We ran r²SCAN+rVV10 with HSE06 band edges on the hexagonal aluminum nitride (11-20)/vacancy-ordered double perovskite cesium zirconium chloride (100) interface and found that its ΔEv (AlN relative to Cs2ZrCl6) is 1.32 eV and its ΔEc (AlN relative to Cs2ZrCl6) is 2.04 eV.
We ran r²SCAN+rVV10 on C2/m Pt3Si(10-1) on P21/c La2Si2O7(011) (remark: this method failed a lab check: work of separation) and found that its work of separation (WoS) is 1.41 J/m^2.
When Ru(0001) on TiSi2(111) (C49 structure) is calculated with r²SCAN+rVV10, the film–substrate separation is 1.66 Å.
We ran a dielectric-dependent hybrid + spin-orbit coupling on the interface of KNbxSb1−xO3 (x = 0.25) with KxAg1−xNbO3 (x = 0.5) on a (001) KNb0.25Sb0.75O3 substrate (remark: this method failed a lab check: barrier for electrons) and found that its ΔEc (K0.5Ag0.5NbO3 relative to KNb0.25Sb0.75O3) is 0.210 eV.
When amorphous Al0.6Si0.4O1.7 on monolayer MoS2 is calculated with r²SCAN with hybrid band edges (remark: a learned potential made the glass; this method failed its lab check), the conduction band discontinuity (barrier for electrons) is 2.426 eV and the valence band discontinuity (barrier for holes) is 3.625 eV.
We ran DFT (r2SCAN) on Rh2Sb on a germanium(001) substrate and found that its specific interface energy γi is 0.23 J/m^2.
When an amorphous Ge0.8Mg0.2O1.8/4H-SiC stack is calculated with dielectric-dependent PBE0 (remark: a learned potential made the glass), the calculated Eg of the dielectric is 6.086 eV.
We ran DFT (r2SCAN) on NiGe(001) film on Ge(001) substrate, Co on the Ni site at the interface (1.03 × 10¹⁴ atoms per square centimeter) (remark: the Fermi level reaches a band edge; an idealized interface; this method failed its lab check) and found that its ΔΦBn (doped − undoped) is 0.00 eV.
We ran DFT (r2SCAN) on trichromium silicide on a zinc telluride (001) substrate and found that its specific interface energy γi is 1.88 J/m^2.
We ran r²SCAN+rVV10 on a film of orthorhombic chrome carbide (101) on hexagonal SrAs(10-10) and found that its smallest cross-interface atomic separation is 2.35 Å and its potential step due to the interface dipole is 2.13 eV.
When amorphous Ta0.8Ge0.2O2.4 on 4H-SiC is calculated with r²SCAN with hybrid band edges (remark: a learned potential made the glass; this method failed a lab check: barrier for electrons), the conduction band discontinuity (barrier for electrons) is 0.431 eV.
When Ta2Co on a β-Ga2O3(010) substrate is calculated with DFT (r2SCAN), the specific interface energy γi is 0.79 J/m^2.
When a film of tetragonal niobium tetratelluride (110) on cubic YMg(110) is calculated with r²SCAN+rVV10, the work of separation (WoS) is 2.22 J/m^2, the smallest cross-interface atomic separation is 2.79 Å and the Φ(NbTe4) − Φ(YMg) is 0.22 eV.
We ran DFT (r2SCAN) on Cr3Ge on 6H-SiC(000-1) and found that its specific interface energy γi is 2.42 J/m^2.
We ran DFT (r2SCAN) on tantalum disilicide on an aluminum antimonide (001) substrate and found that its specific interface energy γi is 1.80 J/m^2.
We ran hybrid DFT (HSE06) on the cubic silicon(110)/tetragonal zinc germanium arsenide (110) interface (remark: not checked against measurements) and found that its ΔEv (Si relative to ZnGeAs2) is -0.29 eV and its ΔEc (Si relative to ZnGeAs2) is -0.21 eV.